Computed values

formula & space group & case & functional & remark & result \\
\hline
AlGa₂PSb₂ & No. 8 & tellurium atom occupying an antimony lattice site (TeSb), substituted fraction x = 1/10 & DFT (PBEsol) & - & calculated largest gap near E_F 0.645 eV; calculated gap between the highest occupied and lowest unoccupied levels 0.000 eV \\
InSnCrF6 & P3 & - & rev-vdW-DF2 & doubtful & harmonic mean of the directional hole effective masses 7.533 m_0 \\
Hf₂Ni₂Ti & No. 71 & (001) facet, d_slab = 12.6 Å & vdW-DF3-opt2 & - & E_vac − E_F 3.51 eV \\
AuNi₃Sn₆ & No. 166 & (112̄0) facet, d_slab = 4.3 Å & DFT (PBEsol) & - & calculated band-gap energy 0.00 eV \\
Ag₄Al₆Ca & No. 187 & palladium atom occupying a silver lattice site (PdAg) (9-fold site), substituted fraction x = 1/12 & hybrid DFT (HSE06) & doubtful: it includes the strain energy of another functional's geometry & energy of substitution -2.53 eV \\
Na₂Se₄TaV & No. 187 & - & PBEsol+DMFT & - & maximum long-time d-shell magnetic moment in the paramagnetic phase 0.616 μ_B; maximum equal-time d-shell moment 2.045 μ_B \\
Ge₃N₈Si₃ & No. 9 & neutral germanium vacancy (VGe) (site 1 of 3), vs. pure elements, 28 atoms/cell & hybrid DFT (HSE06) & doubtful: it includes the strain energy of another functional's geometry & defect formation energy 7.87 eV \\
HfO₈SnZn₄ & No. 10 & sulfur atom occupying an oxygen lattice site (SO) (next to 2 Sn and 2 Zn), substituted fraction x = 1/16 & RS-DDH & - & calculated largest gap near E_F 3.551 eV; calculated gap between the highest occupied and lowest unoccupied levels 3.551 eV \\
Co₄PdPt₃ & No. 123 & gallium atom occupying a cobalt lattice site (GaCo) (next to 4 Co, 4 Pd and 4 Pt), 6.25% Ga-doped & DFT (r2SCAN) & - & D(E) averaged from about 0.4 eV below to about 0.4 eV above E_F 0.790 states/eV per atom; spin polarisation near the Fermi level -61.74 %; M_tot per cell 36.36 μ_B; largest local magnetic moment (spin contribution) 2.220 μ_B \\
half-Heusler GaLiSi & - & (110) facet, d_slab = 16.4 Å & DFT (PBEsol) & doubtful & E_vac − E_F 4.10 eV \\
MnPdTe & No. 160 & iron atom occupying a manganese lattice site (FeMn), substituted fraction x = 1/8 & PET-OMat-S (machine-learned potential) & - & energy of substitution 0.99 eV \\
AsPSr₂Zn & No. 36 & (110) facet, d_slab = 4.1 Å & HISS & - & VBM depth below vacuum 3.63 eV \\
Hf₄IrRu₃ & No. 139 & (100) facet, d_slab = 6.8 Å & HISS & - & calculated band-gap energy 0.00 eV \\
Cd₅Se₈Sn₃ & No. 166 & neutral tin vacancy (VSn), vs. pure elements, 32 atoms/cell & DFT (PBEsol) & - & defect formation energy 0.88 eV \\
Ag₄Au₃In₂ & No. 12 & (001) facet, d_slab = 8.2 Å & DFT (r2SCAN) & doubtful & D(E) averaged from about 0.2 eV below to about 0.2 eV above E_F 0.340 states/eV per atom \\
RhRu₃ & No. 44 & - & DFT (r2SCAN) & - & D(E) averaged from about 0.2 eV below to about 0.2 eV above E_F 0.865 states/eV per atom; mean Fermi speed 5.346 10⁵ m/s \\